First-principles data

HSE06 (relaxed in HSE06) predicts that interstitial Cl in amorphous Ga-Zn oxide (Ga:Zn = 2:1) (at a site where it rests at charge -1 as a chloride ion, with Cl bonded to Ga at 2.29 Å, Ga at 2.60 Å, Fermi level at the conduction band minimum, against ½Cl2) (remark: a learned potential made the glass; not checked against measurements; one site in one model) has a defect formation energy E^f[X^q] for q = -1 of -0.98 eV.

optB88-vdW//rev-vdW-DF2 gives cyclo[CCH2CH2CHCHCH2CHCH] adsorbed on Rh(211) (remark: the same calculation in rev-vdW-DF2 missed its lab check) an E_f (vs. CH4(g), H2(g)) of 5.99 eV.

RPBE//rev-vdW-DF2 predicts that SiI2CH2CHCH2 adsorbed on Si-terminated CoSi2(111) (remark: the same calculation in rev-vdW-DF2 missed its lab check) has a formation energy ΔE_f with respect to gaseous CH4, SiH4, HI and H2 of 1.85 eV.

rev-vdW-DF2 predicts that TiNF* on N/Ti-terminated TiN(100) (remark: this method missed its lab check) has a formation energy relative to Ti(s), HF(g), NH3(g) and H2(g) of -1.55 eV.

optB88-vdW//rev-vdW-DF2 predicts that Mo(CH2CHCH2)(CO)2 adsorbed on Mo(111) (remark: the same calculation in rev-vdW-DF2 missed its lab check) has a formation energy relative to Mo(s), CH4(g), H2O(g) and H2(g) of 3.00 eV.

r2SCAN predicts that O interstitial in 1:3:2 (In:Ga:Zn) amorphous In-Ga-Zn oxide (at a site where it rests at charge 0 as a peroxide ion, with O bonded to Ga at 1.92 Å, Zn at 2.12 Å, and O bonded to Ga at 1.89 Å, Zn at 2.00 Å, Fermi level at the conduction band minimum, against ½O2) (remark: a learned potential made the glass; not checked against measurements, and a related check on crystals missed; a single hole may be bound too weakly; one site in one model) has a defect formation energy E^f[X^q] for q = -1 of 0.08 eV.

r²SCAN+rVV10//rev-vdW-DF2 gives B2* on Si-terminated NbSi2(10-12) (remark: the same calculation in rev-vdW-DF2 missed its lab check) an E_f (vs. BH3(g), H2(g)) of -1.60 eV.

RPBE//rev-vdW-DF2 gives SiHF/IrSi(011), Si-terminated, axes b < a < c (remark: the same calculation in rev-vdW-DF2 missed its lab check) an E_f [HF(g)/SiH4(g)/H2(g) reference] of -2.02 eV.

r²SCAN+rVV10//rev-vdW-DF2 gives ring-C6 adsorbed on Ru/Si-terminated CsCl-type RuSi(110) (ring-C6: a ring of bare carbon atoms) (remark: the same calculation in rev-vdW-DF2 missed its lab check; the surface itself rearranges) an E_f (vs. CH4(g), H2(g)) of 12.86 eV.

r²SCAN+rVV10//rev-vdW-DF2 gives Ru(0001) with adsorbed CH2C(O)CHC(CH2)O (remark: the same calculation in rev-vdW-DF2 missed its lab check) an E_f [CH4(g)/H2O(g)/H2(g) reference] of 4.00 eV.

r²SCAN+rVV10//rev-vdW-DF2 gives IrO(chd) adsorbed on Ir(111) (chd: 1,3-cyclohexadiene) (remark: the same calculation in rev-vdW-DF2 missed its lab check) a formation energy relative to Ir(s), CH4(g), H2O(g) and H2(g) of 6.37 eV.

r2SCAN gives substitutional F on the O site in amorphous In-Ga-O (In:Ga = 3:1) (at an O site originally bonded to In at 2.14 Å, In at 2.19 Å, In at 2.28 Å, Fermi level at the conduction band minimum, against ½F2 and ½O2) (remark: a learned potential made the glass; not checked against measurements; one site in one model; in a larger cell the conduction band may take its electrons) a defect formation energy E^f[X^q] for q = -1 of 1.84 eV.

DD-PBE0 predicts that a N2 molecule at an interstitial site in amorphous InGaZnO with an In:Ga:Zn ratio of 2:2:1 (at a site beside a void where it rests at charge 0 as an N2 molecule, with N bonded to no metal, and N bonded to no metal, Fermi level at the conduction band minimum, against N2 gas) (remark: a learned potential made the glass; not checked against measurements; without dispersion; one site in one model) has a defect formation energy E^f[X^q] for q = 0 of 0.29 eV.

optB88-vdW//rev-vdW-DF2 gives Al(CH3)2 adsorbed on Al-terminated θ-CuAl2(001) precovered with 15.7 Al per nm² (1.46 nm² cell) (remark: the same calculation in rev-vdW-DF2 missed its lab check on clean surfaces) an E_form (ref. Al(s), CH4(g), H2(g)) of 0.50 eV and a change in adsorption energy relative to the clean surface (positive = weaker binding) of -0.16 eV.

HSE06 (relaxed in HSE06) predicts that the O-site N dopant in a-InGaZnO4 (at an O site originally bonded to Ga at 1.84 Å, Ga at 1.88 Å, Zn at 2.03 Å, Fermi level at the conduction band minimum, against ½N2 and ½O2) (remark: a learned potential made the glass; not checked against measurements, and a related check on crystals missed; one site in one model) has a defect formation energy E^f[X^q] for q = +1 of 5.71 eV, a defect formation energy E^f[X^q] for q = 0 of 4.82 eV and a defect formation energy E^f[X^q] for q = -1 of 3.85 eV.

HISS gives interstitial Cl in amorphous In-Ga-Zn oxide (In:Ga:Zn = 1:1:4) (at a site where it rests at charge -1 as a chloride ion, with Cl bonded to Zn at 2.49 Å, Zn at 2.59 Å, Zn at 2.60 Å, Fermi level at the conduction band minimum, against ½Cl2) (remark: a learned potential made the glass; not checked against measurements; one site in one model) a defect formation energy E^f[X^q] for q = -1 of -1.34 eV.